NbN in P6̄m2, hexagonal, vacancy-assisted yttrium migration, on the Nb sublattice, in a pair with one Nb vacancy by optB86b-vdW on r2SCAN geometries (remark: not checked against measurements; activation energies built on it missed their lab check) -> migration barrier (within the (001) plane) 3.08 eV, upper bound on the migration barrier (in all three dimensions) 3.32 eV, top of the highest hop in which the guest moves (above the lowest guest-vacancy pair) 1.62 eV
cleavage of ZrF₃* into ZrF₂* + F* on a D0₂₃ ZrAl₃(110) slab terminated by Al by rev-vdW-DF2 -> Zr-F distance in the transition state (breaking bond) 3.90 Å, magnitude of the transition state's imaginary frequency (rigid slab) 44 cm-1, net Bader charge on the adsorbate in the transition state -0.91 e, zero-point correction to the forward barrier -0.02 eV
tetragonal rutile SnO₂, tin-site mercury, lowest-energy configuration for each charge state by DD-r2SCAN (remark: not checked against measurements) -> transition level above valence band (+1/0) 1.04 eV, pressure coefficient of the transition level's height above the valence band (+1/0) 21 meV/GPa, pressure coefficient of the transition level's depth below the conduction band (+1/0) 32 meV/GPa
gaseous AlF3(thf), name: trifluoro(tetrahydrofuran)aluminium by binary-encounter-Bethe (BEB) theory on G0W0 levels//ωB97X-D3(BJ) (remark: not checked against measurements) -> total electron-impact ionization cross section at 200 eV 14.4 Å², total electron-impact ionization cross section at 500 eV 8.99 Å², total electron-impact ionization cross section at 1000 eV 5.59 Å²
bare TiN(111), ending in Ti, surface Ti atom (bonded to 3 N, and to O and Ru of the adsorbate; 0.2 Å above the adsorbate-free surface's top heavy atom) beside reacted RuO4 (split into Ru (on Ti) and 4 × O (on Ti)), coverage 1.08 per nm² by r2SCAN on r2SCAN+rVV10 geometries (remark: other products may be lower) -> Bader charge of Ti (ground state) 1.50 e, Bader charge of Ti (with the core hole, counting its charge) 1.12 e
P21/c Hf₀.₇₅Zr₀.₂₅O₂ with 6.25% of the cations replaced by Gd, charge-balanced by O vacancies at 1.56% site concentration, no applied stress, one SQS realization with cell contents Hf₂₃Zr₇Gd₂O₆₃ by HSE06 on r2SCAN+rVV10 geometries (remark: not checked against measurements) -> energy relative to the polar Pca21 phase -58.1 meV per formula unit
a single Cl adatom on monolayer MoSe2 by transition-state theory on rev-vdW-DF2 with r2SCAN+rVV10's prefactor (remark: the same calculation in r2SCAN+rVV10 missed its lab check on barriers) -> rate per path of hopping in the easiest direction (25 °C) 8.3e+09 s⁻¹, rate per path of hopping in the easiest direction (100 °C) 2.1e+10 s⁻¹
α-cristobalite SiO₂(101) surface with 4.9 single silanol groups per nm², band of the umbrella of CH3 bonded to Ga (2 modes per cell) at the reacting site after the step O-SiMe3* + GaMe3 → O-GaMe2* + SiMe4 (earlier: SiMe3(NMe2) binds at O-H and loses NMe2 as HNMe2), supercell cross-section 1.6 nm² by r2SCAN+rVV10 (remark: such values missed their lab check in r2SCAN+rVV10; the product may have lower forms) -> harmonic wavenumber of the band's lowest mode 1225 cm-1, harmonic wavenumber of the band's highest mode 1231 cm-1
reaction (Cp)* → cyclo[CCHCHCHCH]* + H* on Mo/Si-terminated tetragonal MoSi2(110) by harmonic transition-state theory on r2SCAN+rVV10//rev-vdW-DF2 (remark: the same calculation in rev-vdW-DF2 missed its lab check on barriers) -> log10 of the forward rate constant in s⁻¹ (200 °C) 5.5, log10 of the forward rate constant in s⁻¹ (300 °C) 7.0, log10 of the forward rate constant in s⁻¹ (400 °C) 8.1, log10 of the backward rate constant in s⁻¹ (300 °C, per site at unit coverages) 5.5
Ru(cymene)(tmm) adsorbed on Ru(0001) precovered with 5.0 O per nm², 1.59 nm² cell, cymene: p-cymene, tmm: trimethylenemethane by optB88-vdW//rev-vdW-DF2 (remark: the same calculation in rev-vdW-DF2 missed its lab check on clean surfaces) -> adsorption energy (negative if bound) -1.64 eV, change in adsorption energy from the clean surface (positive if weaker) 0.10 eV
vapor-phase conversion of RuF₅ to Ru((CH₃)₃CNH)F₄ by protonolysis with (CH₃)₃CNH₂ (byproduct HF) by transition-state theory with Eckart tunneling on ωB97M-V//ωB97X-D3(BJ) (remark: this method missed its lab check on rates; in ωB97M-V at 300 °C it's limited by collisions, so only an upper bound; needs a change of spin, so may be far slower; overstated, as the saddle lies below the reactants) -> log10 of the reaction probability per collision (100 °C, quartet path, high-pressure limit) 0.0, log10 of the reaction probability per collision (200 °C, quartet path, high-pressure limit) 0.0, log10 of the reaction probability per collision (300 °C, quartet path, high-pressure limit) 0.0, log10 of the reaction probability per collision (400 °C, quartet path, high-pressure limit) 0.0
hydroxylated α-Al2O3(1-102), with 4.1 terminal OH and 4.1 bridging OH per nm², etch step *Al + *OH + HF(g) + HF(g) → *Al-F + HF(g) + H2O(g) (HF turning OH into H2O, with a second HF as the proton's relay), 1.22 nm² cell by r2SCAN+rVV10 (remark: not checked against measurements; a higher saddle may lie on the way; a lower path may exist; the saddle covers only a later part of the step) -> activation barrier (from the start of the path) 0.66 eV, transition-state energy (relative to the separated reactants) -2.09 eV, overall barrier (largest rise from any state to a later one, desorption included) 3.03 eV
Si(111) surface capped with one H per outermost atom and then modified by adding HF at an areal density of 1.7 nm⁻², recoil ejection of F from the surface, individual trajectory of fluorine recoiling perpendicularly outward from 0.10 Å below the slab's highest atom, initial kinetic energy 4.324 eV, 1 F–Si bond to the surface, 0 K, 1.15 nm² cell by r2SCAN molecular dynamics (remark: may be off, as the trajectory didn't conserve energy well) -> gain in potential energy (at 8.28 fs) 0.66 eV, gain in potential energy (at 17.27 fs) 1.49 eV, gain in potential energy (at 35.27 fs) 1.76 eV, gain in potential energy (at 56.27 fs) 2.88 eV, gain in potential energy (at 101.27 fs) 3.51 eV, gain in potential energy (at 218.27 fs) 3.52 eV
BN in F4̄3m, cubic, boron-site magnesium, charge +1, spin 1, about C3v symmetry, nucleus: B with 4 N at 1.55 to 1.57 Å, 2.76 Å from the atom with the most spin, mean of 6 alike by r2SCAN on HSE06 geometries (remark: probably depends on the cell's size; in a test radical the isotropic part was over 25% off the all-electron value) -> isotropic ¹¹B hyperfine coupling a -2.44 MHz, axial ¹¹B hyperfine coupling b (A∥ = a + 2b) 0.18 MHz
gaseous IrClBr2, name: dibromochloroiridium by binary-encounter-Bethe (BEB) theory on G0W0 levels//ωB97X-D3(BJ) (remark: not checked against measurements) -> total electron-impact ionization cross section at 70 eV 18.1 Å², total electron-impact ionization cross section at 100 eV 17.2 Å², total electron-impact ionization cross section at 200 eV 13.2 Å², total electron-impact ionization cross section at 500 eV 7.60 Å², total electron-impact ionization cross section at 1000 eV 4.56 Å²
dissociation of adsorbed Al(CH₃)₃ into adsorbed Al(CH₃)₂ and CH₃ on the Al/Co-terminated CoAl(110) surface bearing 3.3 PF₃ per nm², cell cross-section 0.91 nm^2 by r2SCAN+rVV10//rev-vdW-DF2 (remark: the same calculation in rev-vdW-DF2 missed its lab check on clean surfaces' barriers; an adsorbed state may be short-lived; the energy of spin polarization is rev-vdW-DF2's; no saddle, as the path falls straight to the products; the slab's lower magnetic state isn't used; DFT didn't follow the whole path) -> energy of the proposed path's top above the separately adsorbed products 1.35 eV
the reaction HCOOH* → COOH* + H* on Mo(321) precovered with 3.6 N(CH3)2 per nm², 1.11 nm² cell by harmonic transition-state theory on RPBE//rev-vdW-DF2 (remark: any barrier to entering the layer is left out) -> log10 of the reaction probability per collision from the gas (300 °C, if the layer doesn't block it) -4.1
AlAs in F-43m, under a constant hydrostatic pressure of 8 GPa, in shear on (111) along [11-2], other stresses relaxed, stress and strain counted from the hydrostatic state by RPBE -> true shear stress (at 1.4% shear strain) 0.44 GPa, true shear stress (at 3.5% shear strain) 1.02 GPa, true shear stress (at 7% shear strain) 1.88 GPa, true shear stress (at 10.5% shear strain) 2.58 GPa, true shear stress (at 14% shear strain) 3.12 GPa, true shear stress (at 17.5% shear strain) 3.52 GPa
a-In–Ga–Zn–O with cation ratio In:Ga:Zn = 4:1:1, In atom (bonded to 5 O and 1 H; to 6 O without the defect; 2.40 Å from the defect) at an O vacancy holding one H (charge +1; as H on metal; the missing O was bonded to 2 In and 1 Ga; nearest metals Ga at 1.7 Å, In at 2.4 Å, In at 2.6 Å, In at 3.3 Å and In at 3.6 Å) by LAK on r2SCAN geometries (remark: such values missed their lab check, which had only other elements; a learned potential made the glass) -> quadrupole coupling C_Q of ¹¹⁵In 303 MHz
hydroxylated wurtzite ZnO(0001) (5.6 bridging OH/nm²), F atom (bonded to B, and to Zn of the surface; one of 2 alike) of intact adsorbed BF3, coverage 0.92 × 10¹⁴ cm⁻² by PBEsol ΔSCF on r2SCAN+rVV10 geometries (remark: not checked against measurements; the slab has an unscreened polarization field; a bond of the surface opens) -> core-level F 1s binding-energy shift (relative to F bonded to B in gaseous BF3) -5.50 eV
Cl_O-doped MgZnO₂ (Pmc21) at 3.12% site fraction, 1.3×10²¹ Cl/cm³, ordered alloy, periodic array of neutral dopants, site beside 2 Mg and 2 Zn, at the undoped r2SCAN lattice, site symmetry m, no spin-orbit coupling by HSE06 on r2SCAN geometries (remark: this method missed its lab check; another form is close in energy, and other methods may prefer it) -> theoretical change in the band gap (undoped host with as many electrons in jellium) -0.164 eV, rise of the absorption edge (undoped host with as many electrons in jellium) 0.994 eV, optical effective mass (undoped host with as many electrons in jellium) 0.473 m_e, unscreened plasma energy (undoped host with as many electrons in jellium) 1.96 eV
RhSi in Pnma, orthorhombic, beryllium at an interstitial site by PBEsol on r2SCAN geometries (remark: not checked against measurements) -> solution energy (against bulk Be) 0.38 eV
bare tetragonal SrTiO3(001), SrO-ended, ordered monolayer of the alcohol C18H38O (R-OH → RO* + H*, R = octadecyl, H* on a surface anion), 3.3 × 10¹⁴ molecules/cm², 1 per cell by rev-vdW-DF2 (remark: not checked against measurements) -> reaction energy per molecule (from the uncoated surface and the gas, negative if favourable) -2.75 eV, reaction energy per area (from the uncoated surface and the gas, negative if favourable) -9.1 eV/nm²
perovskite (SrZrO₃)_8 cell with Gd occupying 2 of the Sr positions and 1 more left vacant, lowest in energy of the configurations tested, no applied stress, space group Pm by r2SCAN+rVV10 (remark: not checked against measurements) -> mean bond length of Sr 2.618 Å, shortest bond of Sr 2.427 Å, effective coordination number of Sr 7.3, largest displacement of Sr from its ideal site 0.28 Å, mean bond length of Gd 2.454 Å, shortest bond of Gd 2.313 Å
Pd₂Si in P6̄2m, hexagonal, boron hopping between interstitial positions, B adjacent to 4 Pd and 2 Si at the highest saddle of the three-dimensional diffusion path, with host Si shifted out of lattice positions by r2SCAN (remark: rough, from a coarse k-mesh) -> relaxation volume 13.5 Å³
uncovered AlN(101̄0) surface, reaction Ti(NMe2)4 → Ti(NMe2)3* + NMe2* (dissociative adsorption), periodic surface cell, 0.93 nm² by ωB97M-V//r2SCAN+rVV10 (remark: r2SCAN+rVV10 missed its lab check on barriers; a lower path may exist; crowded by its periodic images) -> activation barrier (from the adsorbed state) 1.14 eV, transition-state energy (relative to the separated reactants) -3.87 eV, reverse barrier 1.22 eV
wurtzite GaN in P63mc, Mn on Ga's site next to Sn on Ga's site, net spin 4 μB at charge +1 and 5 μB at charge 0 by HSE06 + one-dimensional multiphonon theory (remark: from an extrapolated curve; such values missed their lab check badly, and real capture can be far faster) -> direct multiphonon capture cross-section at 300 K (hole capture at charge 0) 8.4e-17 cm², direct multiphonon capture cross-section at 150 K (hole capture at charge 0) 7.6e-17 cm², direct multiphonon capture cross-section at 450 K (hole capture at charge 0) 1.1e-16 cm², direct multiphonon capture coefficient at 300 K (hole capture at charge 0) 8.5e-10 cm³/s, activation energy of the capture cross-section near 300 K (hole capture at charge 0) 0.01 eV
substitutional F on the O site in amorphous Ga-Zn-O (Ga:Zn = 5:1), O position with first-shell Ga at 1.84, 1.86 Å and Zn at 2.03 Å in the undefected host, EF at the CB minimum, (1/2)F₂ and (1/2)O₂ as energy references by HSE06 (remark: a learned potential made the glass; not checked against measurements; one site in one model; the ion has left its site, so it's more like an interstitial near a neutral vacancy) -> formation energy (charge -1) -0.02 eV
clean Co(0001) surface, C atom (bonded to H and 2 C, and to Co of the surface; one of 4 alike) of intact adsorbed CoCp2, coverage 1.19 × 10¹⁴ cm⁻² by RPBE ΔSCF on r2SCAN+rVV10 geometries (remark: not checked against measurements; partly dissociated, with a bond stretched by over 18%; at best metastable, as a reacted form is lower) -> core-level C 1s binding-energy shift (relative to C bonded to 4 H in gaseous CH4, after adding the adsorbate-free surface's work function) -2.25 eV
N_Si–H near the SiO₂-on-Si(001) interface, model 3, in the amorphous SiO₂, 0.8 Å away from interface 1 by HSE06 (remark: one site in one model; this method missed its lab check) -> isotropic Si-29 hyperfine coupling of the atom with the most spin (charge state -1) -335.5 MHz
clean Cu(111) surface, Si atom (in SiH; bonded to H, and to 4 Cu of the surface) of the adsorbed product of the step SiH2* → SiH* + H* (earlier: SiH4 dissociates at its bond to H, then the fragment gives H to the face), coverage 1.14 × 10¹⁴ cm⁻² by PBEsol ΔSCF on r2SCAN+rVV10 geometries (remark: not checked against measurements; the product may have lower forms) -> core-level Si 2p3/2 binding-energy shift (relative to Si bonded to 4 H in gaseous SiH4, after adding the adsorbate-free surface's work function) -3.07 eV
reaction RhCp(CO)2* → Rh(CO)2* + (Cp)* on Rh(211) precovered with 7.9 O per nm², cell cross-section 1.78 nm^2 by optB88-vdW//rev-vdW-DF2 (remark: the same calculation in rev-vdW-DF2 missed its lab check on clean surfaces' barriers; the layer rearranges into a higher form than its reference, and a lower one may exist; the clean surface's value is doubtful) -> energy of the transition state less that on the clean surface, both relative to the gas 2.85 eV